| formula | system | method | remark | vertical level above valence band of amorphous ZrO2 (charge -1 to 0) [eV] | relaxation energy after the vertical transition (charge -1 to 0) [eV] | mass-weighted displacement ΔQ between the charge states (0/-1) [amu^½ Å] |
|---|---|---|---|---|---|---|
| missing O atom near the interface of amorphous ZrO2 with amorphous SiO2 | interface 2, depth 4.0 Å into a-ZrO2, 3 zirconium neighbors | DFT-HSE06 | one site in one model; the glass itself may hold the carrier; this method missed its lab check | 3.84 | 0.93 | 2.9 |